First-principles data

Task: estimate the r2SCAN result for cubic aluminum arsenide (AlAs) (F4̄3m) (fully relaxed (110)[11̄0] shear deformation).
Answer: distance between the Al-As neighbours that the load stretches most (at 0% shear strain) 2.457 Å, distance between the Al-As neighbours that the load stretches most (at 1.4% shear strain) 2.458 Å, distance between the Al-As neighbours that the load stretches most (at 3.5% shear strain) 2.458 Å, distance between the Al-As neighbours that the load stretches most (at 7% shear strain) 2.459 Å, distance between the Al-As neighbours that the load stretches most (at 10.5% shear strain) 2.461 Å and distance between the Al-As neighbours that the load stretches most (at 14% shear strain) 2.464 Å